DFT results

Q: What does PBEsol with spin–orbit coupling give for shandite-type Pd3Tl2S2?
A: The Tc (μ* = 0.10) is 0.16 K and the Tc (μ* = 0.16) is 0.00 K.

Task: estimate the HSE06 with spin–orbit coupling result for electron transport in B1 ZnO.
Answer: thermoelectric power at 900 K and a carrier density of 1e+18 cm⁻³ -448 μV/K, thermoelectric power at 900 K and a carrier density of 1e+19 cm⁻³ -255 μV/K and thermoelectric power at 900 K and a carrier density of 1e+20 cm⁻³ -95 μV/K

Task: estimate the HSE06 result for BaCa(SO4)2 in No. 164.
Answer: optical dielectric constant 2.35, optical refractive index 1.53, Δn 0.015, sub-bandgap reflectance 0.044 and electronic polarizability 14.1 Å³ per formula unit

Q: What does r2SCAN with spin–orbit coupling give for holes in AgNO3 in R3m?
A: The thermoelectric power at room temperature and a carrier density of 1e+18 cm⁻³ is 739 μV/K, the thermoelectric power at room temperature and a carrier density of 1e+19 cm⁻³ is 541 μV/K, the thermoelectric power at room temperature and a carrier density of 1e+20 cm⁻³ is 344 μV/K and the thermoelectric power at room temperature and a carrier density of 1e+21 cm⁻³ is 160 μV/K.